First-principles data

Compound	Space group	Case	Theory	Work function [eV]
Ni3Pd	#12	(010) surface, t_film = 6.4 Å	r2SCAN	4.39
Zn2Ag3F8	#12	(010) surface, t_film = 9.6 Å	HSE06	7.50
Ni2ZrSi2	#129	(100) surface, t_film = 3.8 Å	r2SCAN+rVV10	4.52
NiAgZn4	-	(100) film, about 13 Å thick ({001} on the underlying tetragonal axes)	HSE06	3.69
Ni4PtCo2	#44	(010) surface, t_film = 7.0 Å	r2SCAN	4.73
PdAl3	Pnma	(100) surface, 16.8 Å film	PBEsol	4.26
Al2ZrSi	#139	(100) surface, t_film = 9.6 Å	r2SCAN	4.48
In2ZnLaMg	#119	(100) surface, t_film = 9.0 Å	HISS	3.28